Calculations on Y4In2CN in P-3m1 with r2SCAN yield an average volume of yttrium atoms by Bader partitioning of 16.1 Å^3, an average volume of indium atoms by Bader partitioning of 37.6 Å^3, an average volume of carbon atoms by Bader partitioning of 19.8 Å^3 and an average volume of nitrogen atoms by Bader partitioning of 17.2 Å^3.

With r2SCAN, we obtain for trigonal intermetallic CaLaPt<sub>2</sub>Zn<sub>2</sub> in P-3m1 a hyperbolic bandwidth of 0.00 eV and a ⟨ε<sub>2</sub>^inter⟩ (800–2500 nm) of 30.